Task: estimate the DD-RSH-CAM result for Rh on the Sc site in cubic scandium sesquioxide (lattice site of multiplicity 8 and Wyckoff letter a, bonded to 6 O, bond lengths averaging 2.12 Å) (remark: less sure for a partly filled d or f shell; the host's gap may be too wide).
Answer: transition level above valence band (-1/-2) 5.08 eV, transition level below conduction band (-1/-2) 2.20 eV, transition level above valence band (-2/-4) 6.71 eV and transition level below conduction band (-2/-4) 0.57 eV